an isolated system of one neutral magnesium atom and one neutral mercury atom (lowest state found, E(AB) − E(A) − E(B)) was studied in scalar-relativistic LDA (remark: not checked against measurements), where its interatomic potential at 1.2 Å equals 52.55 eV, its interatomic potential at 1.3 Å equals 35.11 eV, its interatomic potential at 1.4 Å equals 23.71 eV, its interatomic potential at 1.5 Å equals 16.18 eV, its interatomic potential at 1.6 Å equals 11.12 eV and its interatomic potential at 1.8 Å equals 5.242 eV.

an isolated system of one neutral arsenic atom and one neutral platinum atom (lowest state found, E(AB) − E(A) − E(B)) was studied in scalar-relativistic MP2 (remark: not checked against measurements; lacks spin-orbit coupling, which matters here), where its interatomic potential at 1.8 Å equals -1.058 eV and its interatomic potential at 2 Å equals -3.532 eV.

an isolated system of one neutral manganese atom and one neutral tin atom (lowest state found, E(AB) − E(A) − E(B)) was studied in scalar-relativistic PBE0 (remark: not checked against measurements), where its interatomic potential at 0.7 Å equals 610.0 eV, its interatomic potential at 0.8 Å equals 374.2 eV, its interatomic potential at 0.9 Å equals 242.0 eV, its interatomic potential at 1 Å equals 159.3 eV, its interatomic potential at 1.1 Å equals 105.4 eV and its interatomic potential at 1.2 Å equals 69.66 eV.

Within scalar-relativistic CCSD(T), an isolated system of one neutral zinc atom and one neutral gallium atom (lowest state found, E(AB) − E(A) − E(B)) (remark: not checked against measurements; less sure, as one determinant describes the pair poorly) is found to have an interatomic potential at 0.9 Å of 171.1 eV.

Within scalar-relativistic PBE0, an isolated pair of neutral Ar and Zr atoms (lowest electronic state found, relative to the separate atoms) (remark: not checked against measurements) is found to have an interatomic potential at 0.6 Å of 769.7 eV, an interatomic potential at 0.7 Å of 481.6 eV, an interatomic potential at 0.8 Å of 310.4 eV, an interatomic potential at 0.9 Å of 201.6 eV, an interatomic potential at 1 Å of 132.2 eV and an interatomic potential at 1.1 Å of 89.06 eV.

Within scalar-relativistic ωB97M-V, an isolated system of one neutral calcium atom and one neutral zirconium atom (lowest state found, E(AB) − E(A) − E(B)) (remark: not checked against measurements) is found to have an interatomic potential at 0.25 Å of 8557.5 eV, an interatomic potential at 0.3 Å of 5645.6 eV, an interatomic potential at 0.35 Å of 3932.8 eV, an interatomic potential at 0.4 Å of 2717.1 eV, an interatomic potential at 0.45 Å of 1934.0 eV and an interatomic potential at 0.5 Å of 1423.6 eV.

Within scalar-relativistic MP2, an isolated system of one neutral potassium atom and one neutral scandium atom (lowest state found, E(AB) − E(A) − E(B)) (remark: not checked against measurements; less sure, as one determinant describes the pair poorly) is found to have an interatomic potential at 0.6 Å of 531.4 eV.

an isolated pair of neutral Zn and Cd atoms (lowest electronic state found, relative to the separate atoms) was studied in scalar-relativistic r²SCAN (remark: not checked against measurements), where its interatomic potential at 0.35 Å equals 6008.2 eV, its interatomic potential at 0.4 Å equals 4191.1 eV, its interatomic potential at 0.45 Å equals 3025.1 eV, its interatomic potential at 0.5 Å equals 2162.5 eV, its interatomic potential at 0.6 Å equals 1145.1 eV and its interatomic potential at 0.7 Å equals 660.3 eV.

Within scalar-relativistic LDA, an isolated system of one neutral strontium atom and one neutral tantalum atom (lowest state found, E(AB) − E(A) − E(B)) (remark: not checked against measurements; lacks spin-orbit coupling, which matters here) is found to have an interatomic potential at 1.1 Å of 140.9 eV, an interatomic potential at 1.2 Å of 91.34 eV, an interatomic potential at 1.3 Å of 59.42 eV, an interatomic potential at 1.4 Å of 38.76 eV, an interatomic potential at 1.5 Å of 24.88 eV and an interatomic potential at 1.6 Å of 15.74 eV.

an isolated system of one neutral boron atom and one neutral platinum atom (lowest state found, E(AB) − E(A) − E(B)) was studied in scalar-relativistic MP2 (remark: not checked against measurements), where its interatomic potential at 0.2 Å equals 6189.1 eV, its interatomic potential at 0.25 Å equals 3799.8 eV, its interatomic potential at 0.3 Å equals 2492.8 eV, its interatomic potential at 0.35 Å equals 1689.9 eV, its interatomic potential at 0.4 Å equals 1174.2 eV and its interatomic potential at 0.45 Å equals 837.5 eV.

Within scalar-relativistic CCSD(T), an isolated pair of neutral Be and Ta atoms (lowest electronic state found, relative to the separate atoms) (remark: not checked against measurements; lacks spin-orbit coupling, which matters here) is found to have an interatomic potential at 1.3 Å of 10.47 eV, an interatomic potential at 1.4 Å of 7.124 eV, an interatomic potential at 1.5 Å of 4.879 eV, an interatomic potential at 1.6 Å of 3.195 eV, an interatomic potential at 1.8 Å of 1.412 eV and an interatomic potential at 2 Å of 0.061 eV.

Within scalar-relativistic PBE0, an isolated system of one neutral cesium atom and one neutral platinum atom (lowest state found, E(AB) − E(A) − E(B)) (remark: not checked against measurements; lacks spin-orbit coupling, which matters here) is found to have an interatomic potential at 2 Å of 0.408 eV, an interatomic potential at 2.2 Å of -1.711 eV and an interatomic potential at 2.4 Å of -2.321 eV.